DFT results

formula  space group  case  method  remark  result
Ni₁₂Ti₃Sb  #229  C in an interstitial position (Cᵢ)  r2SCAN meta-GGA  -  binding energy of a single interstitial C atom -1.26 eV; change in cell volume induced by one extra carbon atom 8.5 Å^3; net cell magnetic moment change ΔM for one added C atom 0.00 μB
(0 1 3) Rh₂Ni surface  #71  -  r2SCAN meta-GGA  -  specific surface energy 2.04 J/m²
InHf  #63  -  r2SCAN meta-GGA  -  formation energy -0.20 eV per atom
Tl2Cr3O12  C2/c  -  r2SCAN+U  -  incompressibility 62 GPa
Zr₂₁Sc₁₅B₄C₃₆  #123  -  r2SCAN meta-GGA  -  net magnetization 0.00 Bohr magnetons per atom
CuBS₂  #92  -  r2SCAN+rVV10  -  incompressibility 115 GPa
V₁₃O₁₄  #2  -  r2SCAN meta-GGA  the magnetic order is undecided  net magnetization 0.11 Bohr magnetons per atom
BiAuS2  P3121  (0001) surface  the study of adsorption in HSE06 (starting from r2SCAN+rVV10's structures)  -  HSE06 adsorption energy of O 1.83 eV; HSE06 adsorption energy of S 0.63 eV; E_ads(O) − E_ads(S) (HSE06) 1.20 eV
CsVF3  P63/mmc  -  r2SCAN+U  -  weighted surface energy of the Wulff shape 0.26 J/m²; percentage of total facet area from the dominant form in the equilibrium morphology 81 %; flatness of the crystal's equilibrium form 1; elongation of the equilibrium crystal habit 4; particle sphericity from the Wulff construction 0.75; formation energy E_f of 5 nm NPs -2.969 eV per atom
RhNbSi  #62  -  revTPSS  -  formation energy -0.96 eV per atom
Sn₂HgCaP₂  #164  -  r2SCAN+rVV10  -  incompressibility 37 GPa
(1 0 0) WTl₂O₄ surface  #12  -  r2SCAN+rVV10  -  specific surface energy 0.23 J/m²
(1 0 1) PtLiRb₂F₅ surface  #123  -  r2SCAN+rVV10  about 1.6 eV more on a face of like energy  semilocal ionization energy 4.87 eV; semilocal EA 1.86 eV
Tl₂Pd₅Ge  #55  -  r2SCAN meta-GGA  -  average volume per atom 16.9 Å3/atom
AlPt₅  #189  -  r2SCAN meta-GGA  -  incompressibility 250 GPa
Rh₄CaSr  #164  -  r2SCAN meta-GGA  -  net magnetization 0.00 Bohr magnetons per atom